Calculated properties

rhombohedral VFe4AlGe2 in R-3m / PET-OMat-S (machine-learned potential) / frequency of the lowest Γ-point optical mode (negative values denote imaginary frequencies): 157.0 cm⁻¹
tetragonal CaCuPtSi2 in I-4m2 / HSE06 / frequency of the lowest Γ-point optical mode (negative values denote imaginary frequencies): 93.43 cm⁻¹
Ag3CuCl4 in I-42m, +2.4% biaxial strain in the (100) plane / GFN1-xTB (tight binding) / frequency of the lowest Γ-point optical mode (negative values denote imaginary frequencies): 43.34 cm⁻¹
tetragonal ZrTiNi in P4/nmm / HSE06 / frequency of the lowest Γ-point optical mode (negative values denote imaginary frequencies): 62.54 cm⁻¹
rhombohedral ordered In0.8Ga0.2P0.4Sb0.6 in R3m / PET-OMat-S (machine-learned potential) / frequency of the lowest Γ-point optical mode (negative values denote imaginary frequencies): 26.09 cm⁻¹
trigonal Si3C in P-3m1, +3% uniaxial strain along [11-20], other dimensions held / PBEsol / frequency of the lowest Γ-point optical mode (negative values denote imaginary frequencies): 89.13 cm⁻¹
YNi3Au2 in P6/mmm / r²SCAN / frequency of the lowest Γ-point optical mode (negative values denote imaginary frequencies): -40.47 cm⁻¹
HfZrTi2Ni4Ge4 in Pm, +3.38% shear strain between [010] and [001] / PBEsol / frequency of the lowest Γ-point optical mode (negative values denote imaginary frequencies): 111.2 cm⁻¹
2-MnP4, +2% biaxial strain in the (010) plane / PBEsol / frequency of the lowest Γ-point optical mode (negative values denote imaginary frequencies): 160.9 cm⁻¹
PbSiO3 in Pm-3m / B3PW91 / frequency of the lowest Γ-point optical mode (negative values denote imaginary frequencies): 121.7 cm⁻¹
orthorhombic TaW2MoAs4 in Pmm2 / PET-MAD-S 1.6 (machine-learned potential) / frequency of the lowest Γ-point optical mode (negative values denote imaginary frequencies): 80.54 cm⁻¹
rhombohedral ordered Mg0.4Hg0.6Se0.6Te0.4 in R3m, +1.5% biaxial strain in the (0001) plane / r²SCAN / frequency of the lowest Γ-point optical mode (negative values denote imaginary frequencies): 16.29 cm⁻¹
GaAsSiS in P3m1 / rev-vdW-DF2 / frequency of the lowest Γ-point optical mode (negative values denote imaginary frequencies): 69.50 cm⁻¹
tetragonal WNi2Cu in P4/mmm / PBEsol / frequency of the lowest Γ-point optical mode (negative values denote imaginary frequencies): 135.2 cm⁻¹ / phonon contribution to the basal-plane electrical resistivity at room temperature: 8.839 μΩ-cm / phonon contribution to the c-axis resistivity at room temperature: 9.199 μΩ-cm / EPC constant λ: 0.219 / 300 K electron mean free path: 11.28 nm
MgHfAgZn in F-43m / r²SCAN / frequency of the lowest Γ-point optical mode (negative values denote imaginary frequencies): 115.3 cm⁻¹ / 300 K electron mean free path: 9.141 nm
TeAsBr in P3m1, on the lattice of TeAsCl / HSE06+D3 / frequency of the lowest Γ-point optical mode (negative values denote imaginary frequencies): 79.90 cm⁻¹
monoclinic SnHfSi2O8 in C2/m / PET-OMAD-S (machine-learned potential) / frequency of the lowest Γ-point optical mode (negative values denote imaginary frequencies): 92.86 cm⁻¹ / isotropic average of the lattice thermal conductivity tensor at room temperature: 13.22 W/(m K) / isotropic average of the lattice thermal conductivity tensor at room temperature in the absence of isotopic disorder: 13.42 W/(m K)
orthorhombic OsPSb in Pmn21 / PBEsol / frequency of the lowest Γ-point optical mode (negative values denote imaginary frequencies): 99.25 cm⁻¹
tetragonal ordered CdS0.2Se0.6Te0.2 in I4mm / PET-OMAD-S (machine-learned potential) / frequency of the lowest Γ-point optical mode (negative values denote imaginary frequencies): 15.82 cm⁻¹
monoclinic CsSnH2Br in Cm / HISS / frequency of the lowest Γ-point optical mode (negative values denote imaginary frequencies): 35.77 cm⁻¹
orthorhombic WMoIrCo in Pmmm / r²SCAN / frequency of the lowest Γ-point optical mode (negative values denote imaginary frequencies): 123.9 cm⁻¹
monoclinic NiBi2 in C2/m, at 1.5 GPa / PBEsol / frequency of the lowest Γ-point optical mode (negative values denote imaginary frequencies): 59.79 cm⁻¹
tetragonal In2GeTe in I-42d / vdW-DF-cx / frequency of the lowest Γ-point optical mode (negative values denote imaginary frequencies): 35.52 cm⁻¹
tetragonal Rh2NiAl in P4/mmm / HSE06 / frequency of the lowest Γ-point optical mode (negative values denote imaginary frequencies): 141.5 cm⁻¹